Calculated properties

Task: estimate the PET-OMat-S (machine-learned potential) result for AuCu$_3$Ge$_4$ [P2/m] (uniaxial strain ε = +3% along [100]).
Answer: E$_{strain}$ 4.882 meV/atom and uniaxial normal stress (compression negative) 2.975 GPa

Task: estimate the PBE result for NiPd [R-3m].
Answer: mass density 10.28 g/cm^3, average distance from each atom to its closest neighbor 2.629 Å, a 2.697 Å, c-axis length 12.71 Å and mean distance d$_{avg}$ of the 12 nearest atoms from the Ni site 2.663 Å

Task: estimate the GW (G0W0 from PBEsol) result for MoSTe [R3m] ((0001) biaxial strain, ε = +2.4%).
Answer: theoretical minimum direct energy gap 1.535 eV

Task: estimate the PET-OMat-S (machine-learned potential) result for WNb$_3$Mo$_2$C$_3$ [P3m1].
Answer: lowest q = 0 optical phonon frequency ν$_{opt}$ (minus sign if imaginary) 55.76 cm^-1

Task: estimate the PBE result for PtNi6 [R-3m] (no spin).
Answer: volume 12 Å3/atom

Q: What does SevenNet-0 (machine-learned potential) give for WMo$_2$N$_3$ [C2/m] (uniaxial strain ε = -2.4% along [001])?
A: The volume is 10 Å3/atom.

Task: estimate the HSE06@PBE result for RbNaTa$_2$O$_6$ [P4/mmm].
Answer: theoretical energy gap 3.9 eV

Q: What does PBE give for Cs$_2$Pb$_2$Cl$_3$I$_3$ [Pmm2]?
A: The longest I bond length in the first coordination shell is 3.302 Å.

Task: estimate the PBE result for Zr$_2$NiSiP [C2/m].
Answer: a 9.785 Å, b-axis length 3.824 Å, c-axis length 9.606 Å and cell angle beta (conventional cell) 119.1 °

Q: What does MACE-MPA-0 (machine-learned potential) give for Fe$_4$Pt [I4/mmm]?
A: The enthalpy of formation is -0.1 eV/atom.

Q: What does LDA give for BiSbSe$_3$ [Cm] (remark: doubtful: it includes the strain energy of another functional's geometry)?
A: The enthalpy of formation is -0.3 eV/atom.

Q: What does HSE06@PBE give for Ge$_4$N$_4$OS [Cm] (uniaxial strain ε = +1% along [010])?
A: The theoretical energy gap is 4.1 eV.